Calculated properties

When the reaction SiH4* → SiH3* + H* on Si-terminated MnP-type RhSi(011) (axes b < a < c) precovered with 4.4 CH2CHCH2 per nm² (1.58 nm² cell) is calculated with RPBE//rev-vdW-DF2 (remark: not checked against measurements), the energy of reaction with all species adsorbed separately is 0.00 eV.

When the Si_C-C_Si associate in 4H-silicon carbide (in its lowest form at each charge) is calculated with DFT-HSE06 (remark: not checked against measurements), the defect level E(+1/0) − Ev, hydrostatic strain with ΔV/V₀ = -1.5% is 0.478 eV, the defect level E(+1/0) − Ev, hydrostatic strain with ΔV/V₀ = +1.5% is 0.435 eV, the (+1/0) charge transition level above the VBM at -2% biaxial strain in the (001) plane is 0.521 eV, the (+1/0) charge transition level above the VBM at +2% biaxial strain in the (001) plane is 0.252 eV, the thermodynamic transition level (+1/0) relative to the valence band maximum, uniaxial stress along [100] giving -1% strain, energetically preferred orientation is 0.483 eV and the thermodynamic transition level (+1/0) relative to the valence band maximum, uniaxial stress along [100] giving +1% strain, energetically preferred orientation is 0.433 eV.

We ran harmonic transition-state theory on optB88-vdW//rev-vdW-DF2 on dissociation of adsorbed CO into C* and O* on Si-terminated NbSi₂(10-12) precovered with 13.7 Si atoms nm⁻² (1.53 nm² cell) (remark: the same calculation in rev-vdW-DF2 missed its lab check on clean surfaces' barriers; the layer has a lower arrangement that the search missed; the surface itself rearranges) and found that its log10 of the reverse reaction rate per site in s⁻¹ at unit coverages and 300 °C is -4.9 and its log10 of the reactive sticking coefficient at 300 °C is -0.8.

We ran transition-state theory on ωB97M-V//r²SCAN+rVV10 with a CCSD(T) cluster correction on the reaction O-H* + O-V(NMe2)3* → (O)2V(NMe2)2* + HNMe2 (later ligand exchange; following O-H* + V(NMe2)4 → O-V(NMe2)3* + HNMe2; the grafted V is bonded to one O of the surface) on amorphous SiO2 with 4.1 OH per nm² (1.45 nm² cell) (remark: r2SCAN+rVV10 missed its lab check on barriers; a higher saddle may lie on the way; one patch of a glass that a learned potential made; the products lie above the transition state) and found that its log10 of the rate constant in s⁻¹ at 100 °C is 4.7, its log10 of the rate constant in s⁻¹ at 200 °C is 6.3, its log10 of the rate constant in s⁻¹ at 300 °C is 7.4 and its log10 of the rate constant in s⁻¹ at 400 °C is 8.1.

When the reaction TiF4(g) + 16/3 SiH4(g) → TiSi2(s) + 1/3 SiHF3(g) + 3 SiH3F(g) + 6 H2(g) is calculated with CCSD(T) with measured sublimation enthalpies and rev-vdW-DF2's formation energy of the solid, the enthalpy of reaction at 298 K is -2.03 eV.

We ran RPBE ΔSCF on r²SCAN+rVV10 geometries on a C atom (bonded to H and 2 C, and to Ru and Al of the surface) of intact adsorbed CoCp2 on clean RuAl(110) slab (coverage 1.00 per nm²) (remark: its lab check passed, but had no case like this; partly dissociated, with a bond stretched by over 18%; may be in another magnetic state; at best metastable, as a reacted form is lower) and found that its BE(C 1s) relative to the Fermi edge with single-line experimental calibration is 284.11 eV.

We ran HSE06 on r²SCAN geometries on an interstitial Ir atom in hydrogenated amorphous silicon containing 10 at.% hydrogen (charge 0, mean over cells' lowest sites) (remark: not checked against measurements; a learned potential made the glass; an electronic state is unsure; the glass settled further in some cells) and found that its solution energy referenced to the isolated Ir atom is -7.69 eV.

We ran DFT-HSE06 on Rh_Mg in rock-salt magnesium oxide (charge -1, spin 1, about Oh symmetry, nucleus: Mg with 6 O at 1.97 to 2.12 Å, 4.25 Å from the atom with the most spin, mean of 6 alike) (remark: the isotropic part lacks core polarization) and found that its isotropic hyperfine constant a(²⁵Mg) is -2.07 MHz and its axial component b of the ²⁵Mg hyperfine tensor (A∥ = A_iso + 2b) is -0.19 MHz.

When the recoil ejection of HfCl from the surface of amorphous HfO₂ with 6.7 OH per nm², then with OH replaced by Cl at 5.0 per nm² (kick along the outward normal to the group HfCl as a whole, which has 3 Hf-O and 2 Hf-Cl bonds to the surface and whose Hf lies 2.36 Å below the highest atom, 1.19 nm² cell at 0 K, one trajectory after a recoil of 13.25 eV) is calculated with r²SCAN molecular dynamics (remark: may be off, as the trajectory didn't conserve energy well; a learned potential made the glass), the off-normal angle of the HfClO(OH) trajectory as it gets clear of the surface is 14 degrees, the lateral kinetic energy of HfClO(OH) as it clears the surface is 0.05 eV, the kinetic energy of HfClO(OH) in its center-of-mass frame as it clears the surface is 0.13 eV, the kinetic energy Ek of the slab as the HfClO(OH) comes free of the surface is 2.81 eV and the Δr_max of the slab atoms as the ejected HfClO(OH) comes clear is 1.07 Å.

When O interstitial near the m-HfO₂(001)/a-SiO₂ interface (2.3 Å into the monoclinic HfO2 from interface 2, bonded to 3 Hf at charge 0, bonded to 3 Hf at charge -2) is calculated with DFT-HSE06 (remark: one site in one model; a metastable level; the defect moves or rebonds away from this site; this method missed its lab check), the defect level (0/-1) measured from the valence band edge of monoclinic HfO₂ is 2.31 eV, the energy of the monoclinic HfO₂ CBM above the (0/-1) defect transition level is 3.37 eV, the Et − Ev (0/-1), a-SiO₂ is 2.91 eV and the CTL (0/-1) depth below the a-SiO₂ CBM is 4.57 eV.

When a Mo atom (bonded to 2 O and 2 Cl, and to O of the surface) of intact adsorbed MoO2Cl2 on OH-terminated AlN(0001) with H₂O replacing OH on one in four of the top Al atoms (coverage 1.00 per nm²) is calculated with PBEsol ΔSCF on r²SCAN+rVV10 geometries (remark: its lab check passed, but had no case like this; the slab has an unscreened polarization field; the surface is metastable, as it has a lower form; the slab's own field lowers the top's lines by roughly 0.55 eV against the substrate's; its calibration, in a metal, may not carry over; less sure, as electrons probably drifted into a level that the hole pulls down; functionals disagree widely; less sure for a transition metal in a compound), the Mo 3d5/2 core-level binding energy (CLBE, from the surface's pre-adsorption vacuum level, aligned to one measured peak) is 237.18 eV.

When the reaction N(surface) + 3/2 F2(g) → 3 F(surface) + 1/2 N2(g) on formerly bare GaN(10-10) after exchanging 4.1 N per nm² for F at 3 F per N (0.99 nm² cell) is calculated with r²SCAN+rVV10 (remark: not checked against measurements), the avg. reaction energy, zero to current coverage is -11.11 eV.